Calculated properties

* Pca2₁ HfO2, clamped to the polar phase's (111) plane at -1% biaxial strain, in its own lowest orientation: GGA-PBEsol (remark: not checked against measurements) calculated band gap 4.4 eV
* α-quartz SiO2, O(i)–H(i) pair, in its lowest form at each charge: r²SCAN (remark: the supercell may bias an open shell's anisotropy; not checked against measurements) lowest principal value of the elastic dipole (positive if it expands the crystal) (charge 0) 2.2 eV, middle principal value of the elastic dipole (positive if it expands the crystal) (charge 0) 4.8 eV, highest principal value of the elastic dipole (positive if it expands the crystal) (charge 0) 6.1 eV
* low-density a-InGaZnO4 (ρ = 4.75 g/cm³), O atom (bonded to 1 In, 1 Ga and 2 Zn; 2.62 Å from the defect) at an O vacancy holding one H (charge -1; as H on metal; the missing O was bonded to 1 In, 1 Ga and 1 Zn; nearest metals In at 1.7 Å, Zn at 1.8 Å, Ga at 2.3 Å, In at 3.7 Å and In at 4.2 Å): r²SCAN (remark: not checked against measurements; a learned potential made the glass; metals trap two of the electrons, and in HSE06 such forms are almost never as stable as charge +1; without the cell's charged background, about 0.2 eV higher per unit of positive charge; with the core hole its sign may differ) initial-state O 1s binding-energy shift (relative to its element's mean in the defect-free film) -0.13 eV, initial-state O 1s binding-energy shift (relative to the same atom without the defect) 0.20 eV
* the reaction MoO(CH3)Cl2* → Mo(CH3)Cl2* + O* on Mo(110): harmonic transition-state theory on r2SCAN+rVV10//rev-vdW-DF2 (remark: the same calculation in rev-vdW-DF2 missed its lab check on barriers; an earlier saddle may be higher; further bonds break past the saddle) log10 of the backward rate constant in s⁻¹ (300 °C, per site at unit coverages) 8.7
* Si, Sn(Si)–Ga(Si) pair, charge 0, spin 1/2, about C3v symmetry, nucleus: Si with 4 Si at 2.35 to 2.36 Å, 5.94 Å from the atom with the most spin, mean of 3 alike: DD-PBE0 on HSE06 geometries (remark: probably depends on the cell's size; the isotropic part lacks core polarization) isotropic ²⁹Si hyperfine coupling a -2.54 MHz, axial ²⁹Si hyperfine coupling b (A∥ = a + 2b) -1.68 MHz
* dissociation of adsorbed MoBr2 into MoBr* and Br* on Si-terminated Mo3Si(110): harmonic transition-state theory on optB88-vdW//rev-vdW-DF2 (remark: the same calculation in rev-vdW-DF2 missed its lab check on barriers) log10 of the forward rate constant in s⁻¹ (200 °C) 8.8, log10 of the forward rate constant in s⁻¹ (300 °C) 9.5, log10 of the forward rate constant in s⁻¹ (400 °C) 10.0, log10 of the backward rate constant in s⁻¹ (300 °C, per site at unit coverages) 11.7
* hexagonal Ru (P6_3/mmc), A-B-A-B sequence of close-packed steps on the (0001)-oriented surface, unreconstructed, one layer high, from the vicinal (0 1 -1 12) surface with terraces 14.0 Å wide, mean of two alternating steps: GGA-PBEsol (remark: the same calculation in r2SCAN+rVV10 missed its lab check; not converged with the slab's thickness or the k-mesh) step formation energy per period 615 meV, step formation energy per length 229.0 meV/Å